DFT results

MgV3O9 (space group C2/c) by r²SCAN → C44 13.1 GPa, C55 22.4 GPa, C66 26.3 GPa, C15 -3.5 GPa, C25 8.0 GPa, C35 -3.1 GPa
NiRhPt (space group Cm) by r²SCAN → C11 364 GPa, C12 188 GPa, C13 147 GPa, C22 341 GPa, C23 181 GPa, C33 391 GPa
Cr2CoIr5 (space group Amm2) by r²SCAN → C44 171 GPa, C55 110 GPa, C66 131 GPa
C8H8N2O2S4Zn (space group P-1) by r2SCAN+rVV10 → C44 6.4 GPa, C55 7.6 GPa, C66 2.6 GPa, C14 1.6 GPa, C15 0.4 GPa, C16 0.0 GPa
K2CuP2O7 (space group Pnma) by r²SCAN → C11 42.7 GPa, C12 18.5 GPa, C13 17.9 GPa, C22 168 GPa, C23 28.8 GPa, C33 44.2 GPa
C20H32Cl9In3P4 (space group P1) by r2SCAN+rVV10 → C45 0.0 GPa, C46 0.7 GPa, C56 -0.5 GPa
Ga3AsSe3 (space group Cm) by r2SCAN+rVV10 → C11 98.0 GPa, C12 13.1 GPa, C13 21.9 GPa, C22 110 GPa, C23 28.5 GPa, C33 88.1 GPa
calcium zincate (CaZn2(OH)6·2H2O) by r²SCAN → C46 -3.2 GPa